Li2TlAl intermetallic [#216] by r²SCAN, from the optical spectrum → free-carrier plasma energy 2.97 eV
B2 CuSc by r²SCAN+rVV10, from the optical spectrum → free-carrier plasma energy 5.60 eV
NbNCl [Pmmn] by r²SCAN, from the optical spectrum → free-carrier plasma energy 3.63 eV
yttrium bismuth magnesium selenide Y3BiMgSe3 [#221] by r²SCAN+rVV10, from the optical spectrum → free-carrier plasma energy 4.32 eV
magnesium zirconium aluminum carbide MgZr6Al3C8 [#6], wavelength: 633, thickness: 10 by r²SCAN, from the optical spectrum → free-carrier plasma energy 3.69 eV
Ga26O3N21 [#6], wavelength: 555, thickness: 200 by r²SCAN, from the optical spectrum → free-carrier plasma energy 2.02 eV
Mg8Ti4O7N5 [C2/m] by r²SCAN, from the optical spectrum → free-carrier plasma energy 3.02 eV
HoAl3 [R-3m] by r²SCAN, from the optical spectrum → free-carrier plasma energy 4.01 eV
Hf4V3C3Cl7F [P3m1] by r²SCAN, from the optical spectrum → free-carrier plasma energy 1.57 eV
Fe2Pd6Cu intermetallic [#69] by r²SCAN, from the optical spectrum → free-carrier plasma energy 5.72 eV
calcium lanthanum indium oxide Ca3LaInO4 [#107] by r²SCAN, from the optical spectrum → free-carrier plasma energy 2.33 eV
bismuth scandium selenide BiScSe2 [#166] by r²SCAN+rVV10, from the optical spectrum → free-carrier plasma energy 4.09 eV